Calculated properties

| crystal | space group | case | method | remark | result |
|---|---|---|---|---|---|
| tetragonal Hf5Mg | No. 123 | - | MACE-MPA-0 (machine-learned potential) | - | formation enthalpy 0.1 eV per atom |
| orthorhombic BaAg2SnS4 | No. 23 | -3.6% uniaxial strain along [010], other dimensions held | r2SCAN | - | lowest zone-center optical phonon frequency (negative if imaginary) 48.97 1/cm |
| orthorhombic InAl2B2N5 | No. 44 | - | SCAN | doubtful | hole effective mass m_h* harmonically averaged over directions 0.769 m_0 |
| monoclinic Mg4NbPN6 | No. 8 | on the lattice of Mg4AsPN6 | HSE06 | - | calculated smallest valence-to-conduction band gap at the same k-point 3.604 eV |
| ZrTiCl5F | I4mm | - | SevenNet-l3i5 (machine-learned potential) | not the ground state | volume per atom 28 Å3/atom |
| SrCaLi2HfSe5 | Cm | - | r2SCAN | - | formation enthalpy -1.8 eV per atom |
| Si2ClF5 | I4mm | - | PBEsol | - | formation enthalpy -2.4 eV per atom |
| Cu4Hg2SiGeS8 | Pm | +0.5% uniaxial strain along [100] | r2SCAN | without LO-TO splitting | highest-frequency Γ mode without LO–TO splitting 500 1/cm |
| rhombohedral WNi4 | No. 166 | - | EAM (force field) | - | C11 187.5 GPa; C12 93.49 GPa; C13 69.16 GPa; C33 271.7 GPa; C44 37.47 GPa |
| tetragonal CaTlN | No. 129 | - | LDA | - | formation enthalpy -0.6 eV per atom |
| SnGeSi4 | I-4m2 | +1.2% shear strain between [110] and [001] | HSE06 | - | calculated smallest valence-to-conduction band gap at the same k-point 0.849 eV |
| cubic YScCdAg | No. 216 | - | PBEsol | - | C44 37.45 GPa; isotropically averaged Drude plasma energy 4.207 eV; orientation-averaged ρλ product 12.11 10⁻¹⁶ Ω m²; Poisson's ratio ν_H in the Hill approximation 0.348; polycrystalline longitudinal elastic wave velocity v_l 4.067 km/s; speed of sound (shear waves, polycrystal) 1.964 km/s |
| rhombohedral Hf2In2N | No. 166 | at 8 GPa | r2SCAN+SOC | - | density of electronic states g(E) within roughly 0.2 eV on either side of the Fermi level 0.341 states/eV per atom |
| rhombohedral LaCuGa2 | No. 166 | - | HSE03 | - | density of electronic states g(E) within roughly 0.2 eV on either side of the Fermi level 0.408 states/eV per atom; avg. Fermi velocity v_F 6.254 10⁵ m/s |
| rhombohedral YTaC2 | No. 166 | - | PBEsol | - | Debye temperature (elastic) 579.9 K |
| tetragonal AuZn2Ga | No. 123 | - | r2SCAN | - | calculated E_g 0.0 eV |